Simulation summary

crystal & case & method & remark & result \\
\hline
amorphous SiO2 with 4.1 OH/nm² & reaction O-H* + AlMe2(OiPr) → O-AlMe(OiPr)* + CH4 (first ligand exchange), slab model with a 1.45 nm² lateral cell & transition-state theory on r²SCAN+rVV10 & this method missed its lab check on barriers; one patch of a glass that a learned potential made; the reference surface relaxed to a lower form & log10[k(100 °C)/s⁻¹], starting from the adsorbed state 4.4; log10[k(200 °C)/s⁻¹], starting from the adsorbed state 6.1; log10[k(300 °C)/s⁻¹], starting from the adsorbed state 7.2; log10[k(400 °C)/s⁻¹], starting from the adsorbed state 8.0 \\
otherwise hydrogen-terminated Si(110) surface & reaction SiH2Cl* → SiH* + HCl(g) (elimination from an adsorbed fragment; the group's Cl leaves with one of its own H atoms) at two bonded surface atoms (Si-SiH2Cl and Si-H), slab model with a 1.25 nm² lateral cell & transition-state theory on ωB97M-V//r²SCAN+rVV10 & not checked against measurements; the products lie above the transition state & log10[k(400 °C)/s⁻¹] -9.1; log10[k(600 °C)/s⁻¹] -3.9; log10[k(800 °C)/s⁻¹] -0.7; log10[k(1000 °C)/s⁻¹] 1.6 \\
otherwise clean Ge(001)-2×1, strained by −1.5% in its plane & reaction H* + H* → H2(g) (recombinative desorption) at the two atoms of one dimer (Ge-H and Ge-H), 2.48 nm² cell & transition-state theory on rev-vdW-DF2//r²SCAN+rVV10 & r2SCAN+rVV10 missed its lab check on barriers; a higher saddle may lie on the way; other bonds change too; the surface rearranged as it relaxed & log10[k(300 °C)/s⁻¹] -0.6; log10[k(400 °C)/s⁻¹] 1.5; log10[k(500 °C)/s⁻¹] 3.1 \\
Si(001)-(2×1):Cl at an in-plane strain of −1.5% & reaction Ge (second layer) + Si (top layer) → Ge (top layer) + Si (second layer) (direct exchange between the top two layers; the two bonded atoms swap places directly, with no adatom or vacancy to help), slab model with a 2.29 nm² lateral cell & transition-state theory on rev-vdW-DF2//r²SCAN+rVV10 & not checked against measurements & log10[k(400 °C)/s⁻¹] -10.0; log10[k(600 °C)/s⁻¹] -4.6; log10[k(800 °C)/s⁻¹] -1.2; log10[k(1000 °C)/s⁻¹] 1.1 \\
AlN(0001), with NH2 on three in four of the top Al atoms and NH3 on the rest & etch step *Al + *NH2 + HCl(g) + H2O(g) → *Al-Cl + H2O(g) + NH3(g) (HCl turning NH2 into NH3, with H2O as the proton's relay), 1.00 nm² cell & transition-state theory on ωB97M-V//r²SCAN+rVV10 & not checked against measurements; the polar slab has an unscreened field & log10 k (k in s⁻¹) at 25 °C, starting from an intermediate -8.4; log10 k (k in s⁻¹) at 250 °C, starting from an intermediate 1.1; log10 k (k in s⁻¹) at 600 °C, starting from an intermediate 6.2 \\
4H-SiC(000-1) with bilayer-height steps and H termination away from the reaction site & reaction B(CH3)3(g) → B(CH3)2* + CH3* (dissociative adsorption) at two neighbouring atoms of a step's edge (bare Si and bare Si), slab model with a 2.62 nm² lateral cell & transition-state theory on ωB97M-V//r²SCAN+rVV10 & r2SCAN+rVV10 missed its lab check on barriers; a spin crossing wasn't calculated & log10[k(1100 °C)/s⁻¹], starting from the adsorbed state 12.5; log10[k(1350 °C)/s⁻¹], starting from the adsorbed state 12.6 \\
clean m-HfO2(-111) & ligand transfer O* + NbF5 → O-NbF4* + F*, which hands F to a top Hf atom (originally bonded to 6 O), periodic surface cell, 1.31 nm² in area & transition-state theory on r²SCAN+rVV10 & not checked against measurements; a higher saddle may lie on the way & log10 of the kinetic constant in s⁻¹ for the adsorbed molecule passing over the barrier at 150 °C 7.0; log10 of the kinetic constant in s⁻¹ for the adsorbed molecule passing over the barrier at 250 °C 8.0; log10 of the kinetic constant in s⁻¹ for the adsorbed molecule passing over the barrier at 350 °C 8.7 \\
hydroxylated β-Ga2O3(010), with 5.8 terminal OH and 5.8 bridging OH per nm² & reaction O-H* + (O)2GaMe* → (O)3Ga* + CH4 (later ligand exchange; following O-H* + GaMe3 → O-GaMe2* + CH4 and then O-H* + O-GaMe2* → (O)2GaMe* + CH4; the grafted Ga is bonded to two O and two OH of the surface), 1.37 nm² cell & transition-state theory on RPBE//r²SCAN+rVV10 & r2SCAN+rVV10 missed its lab check on barriers & log10[k(100 °C)/s⁻¹] -5.9; log10[k(200 °C)/s⁻¹] -2.0; log10[k(300 °C)/s⁻¹] 0.6; log10[k(400 °C)/s⁻¹] 2.4 \\
(0001) face of beta-Si3N4 carrying 6.0 NH2 and 6.0 NH groups per square nanometer & etch step (*N)2(*NH)Si(OCH3) + HF(g) + H2O(g) → (*N)2(*NH)SiF + CH3OH(g) + H2O(g) (HF replacing OCH3, with H2O as the proton's relay), simulation box with 1.50 nm² in-plane area & transition-state theory on HSE06-D3(BJ)//r²SCAN+rVV10 with a ωB97M-V cluster correction & r2SCAN+rVV10 missed its lab check on barriers; a lower path may exist & log base 10 of the per-second reaction rate constant of the adsorbed species at 25 °C -17.7; log base 10 of the per-second reaction rate constant of the adsorbed species at 250 °C -5.1; log base 10 of the per-second reaction rate constant of the adsorbed species at 600 °C 1.6 \\
hydrogen-terminated GaN(0001) surface & reaction Mg(C5H5)2(g) + H* → MgC5H5* + C5H6(g) (exchange with a surface group; the molecule's C atom bonds to the surface group's H atom, and the rest of the molecule stays on the surface) at a surface Ga atom, H coverage of 3/4 monolayer, surface supercell of 1.05 nm² & transition-state theory on rev-vdW-DF2//r²SCAN+rVV10 & not checked against measurements; crowded by its periodic images; other bonds change too; the products lie above the transition state & log10[k(700 °C)/s⁻¹], starting from the adsorbed state 6.4; log10[k(900 °C)/s⁻¹], starting from the adsorbed state 7.4; log10[k(1100 °C)/s⁻¹], starting from the adsorbed state 8.2 \\
unpassivated W(110) surface & reaction WF6 → WF5* + F* (dissociative adsorption), slab model with a 1.13 nm² lateral cell & transition-state theory on r²SCAN+rVV10 & this method missed its lab check on barriers; a barrierless path may exist & log10[k(100 °C)/s⁻¹], starting from the adsorbed state 11.1; log10[k(200 °C)/s⁻¹], starting from the adsorbed state 11.3; log10[k(300 °C)/s⁻¹], starting from the adsorbed state 11.5; log10[k(400 °C)/s⁻¹], starting from the adsorbed state 11.6 \\
clean (110) surface of GaAs & reaction Zn (adatom) + Ga (top layer) → Zn (top layer) + Ga (adatom) (an adatom's exchange into the top layer), slab model with a 1.35 nm² lateral cell & transition-state theory on HSE06-D3(BJ)//r²SCAN+rVV10 & not checked against measurements & log10[k(400 °C)/s⁻¹] 4.1; log10[k(550 °C)/s⁻¹] 5.7; log10[k(700 °C)/s⁻¹] 6.8 \\